Computed values

Task: estimate the PBE result for Au3CsS2 (space group P-3m1).
Answer: hole conductivity effective mass (directional harmonic mean) 0.687 m₀